Simulation summary

r2SCAN meta-GGA gives YNi3P3 (yttrium nickel phosphide) in I4/mmm a magnetization M of 0.00 μB per atom. r2SCAN meta-GGA predicts that Sc18Co8Ga4GeSi in P4/mmm has a crystal density of 4.83 g cm⁻³, a decomposition energy (negative if stable) of 69 meV per atom, a cohesive energy (E_coh) of 4.50 eV/atom and a density of states at the Fermi level of 0.45 per eV per atom. HSE06 hybrid DFT predicts that LiBiO3 (lithium bismuth oxide) in C2/m has an enthalpy of formation of -1.15 eV/atom. r2SCAN meta-GGA predicts that a (101)-oriented surface of In4AlAs5 (indium aluminum arsenide) in I-4m2 has a surface energy γ of 0.71 J/m2. r2SCAN meta-GGA predicts that CaLaN3 in I41md has a magnetization M of 0.00 μB per atom. r2SCAN+U predicts that Zn3PtW4O16 (zinc platinum tungsten oxide) in P-1 has an enthalpy of formation of -1.91 eV/atom. r2SCAN meta-GGA gives LiLaTiO4 (lithium lanthanum titanium oxide) in P4/nmm a crystal density of 4.98 g cm⁻³, a decomposition energy (negative if stable) of 23 meV per atom and a cohesive energy (E_coh) of 6.39 eV/atom. r2SCAN meta-GGA predicts that WFeAl2Si2 in F222 has a crystal density of 7.43 g cm⁻³, a decomposition energy (negative if stable) of 123 meV per atom and a cohesive energy (E_coh) of 5.02 eV/atom. r2SCAN+rVV10 gives Na3VSe4 (sodium vanadium selenide) in Pna2_1 a calculated bandgap of 1.19 eV. r2SCAN meta-GGA predicts that Na3GaSiO5 in Pna2_1 has a B0 of 61 GPa. r2SCAN meta-GGA predicts that Mg3MoO6 in R3 has a magnetization M of 0.00 μB per atom. HSE06 hybrid DFT predicts that Cs4Li4CrMo3O16 in P-43m has a calculated bandgap of 4.70 eV. r2SCAN meta-GGA gives Tm6Ni13Zn3 intermetallic in R-3m (remark: 4f moments left out; the magnetic order is undecided) a largest local moment of 0.41 Bohr magnetons, a magnetisation μ0M of 0.03 T, an absolute spin polarisation at the Fermi level of 16 % and an energy gain of the FM state over the most stable alternative spin configuration of 0.0 meV per magnetic atom. r2SCAN+rVV10 predicts that the (0001) Bi7Te8Se2Cl2 surface in R-3m has an electron work function of 6.20 eV. r2SCAN+rVV10 gives BaSrBiInSeS4 in Cmc2_1 a cell volume per atom of 26.8 Å³/atom. r2SCAN+U predicts that Li2Ni31O32 (lithium nickel oxide) in P-3m1 has a B0 of 203 GPa. r2SCAN+rVV10 predicts that the (2-1-12) Tm7P3S6 surface in P-31m (against: TiO2) (remark: 4f levels left out) has an ionization potential (semilocal DFT) of 4.86 eV and a semi-local DFT electron affinity (EA) of 4.17 eV. r2SCAN meta-GGA predicts that PdSeBr in P4_2/mmc has an enthalpy of formation of -0.42 eV/atom. r2SCAN+U predicts that Mg10Ni5Sc4O21 (magnesium nickel scandium oxide) in C2/m has an enthalpy of formation of -2.78 eV/atom. r2SCAN meta-GGA predicts that the (211) RbOCN surface in Ima2 has a surface energy γ of 0.20 J/m2. r2SCAN meta-GGA predicts that Be7HgPo8 in C2 has a B0 of 48 GPa. r2SCAN meta-GGA gives the (001) Ba16TiOsW6O40 surface in Cm a surface energy γ of 0.48 J/m2. r2SCAN meta-GGA gives Hf8In4N5 (hafnium indium nitride) in R-3m a cell volume per atom of 16.0 Å³/atom. DFT (PBEsol) gives Cu2Se (copper selenide) in P4_32_12 a B0 of 93 GPa. r2SCAN meta-GGA predicts that Hf2(CN2)N2 in P-3m1 has a magnetization M of 0.00 μB per atom. r2SCAN meta-GGA predicts that Pd16In8Ga8H (palladium indium gallium hydride) in Amm2 (without spin polarization) has an enthalpy of formation of -0.58 eV/atom. r2SCAN meta-GGA predicts that BaCa2H5F in P321 has an enthalpy of formation of -1.20 eV/atom. r2SCAN meta-GGA gives RhCdSn intermetallic in P4/nmm a shear modulus of elasticity of 30 GPa and a modulus of elasticity of 80 GPa. r2SCAN+rVV10 gives a (101)-oriented surface of InGa3Se5 (indium gallium selenide) in C2 (remark: may be polar) a surface energy γ of 0.53 J/m2. r2SCAN meta-GGA gives Zr5Ti4N10 (zirconium titanium nitride) in P-1 a calculated bandgap of 0.00 eV. r2SCAN+U+rVV10 predicts that CoCrCl6 (cobalt chromium chloride) in R3 has a largest local moment of 2.71 Bohr magnetons, a magnetisation μ0M of 0.21 T and an energy gain of the FM state over the most stable alternative spin configuration of 1 meV per magnetic atom. DFT (PBEsol) gives Sr3Ir5Te13 (strontium iridium telluride) in C2/m a cell volume per atom of 27.8 Å³/atom.